HISS gives Re substituting for Nb in NbS [P3m1] (1 in 18) an electronic DOS in a window of about ±0.4 eV centered on the Fermi energy of 0.488 states/eV per atom. rMS-RPBEl gives the (100) surface of NaAuSe2 [P21/c] (13.6 Å film) (remark: doubtful: it includes the strain energy of another functional's geometry) a surface energy of 0.16 J/m². DFT-PBEsol predicts that the (010) face of Cd2HgSeTe2 [Cmc21, orthorhombic] (11.7 Å film) has an E_vac − E_CBM of 4.36 eV. HISS gives the (101) face of copper cobalt bromide Cu2CoBr4 [I-42m, tetragonal] (9.9 Å film) an ionisation energy of 7.14 eV.